Simulation summary

Formula & Symmetry & experiment & Method & Result \\
\hline
AlN (aluminum nitride) & - & band gap = 5.9 eV (wurtzite, 300 K) & PBE0 & calculated band gap 6.28 eV \\
ThAu & Cmcm & - & r2SCAN meta-GGA & formation energy -0.68 eV/atom \\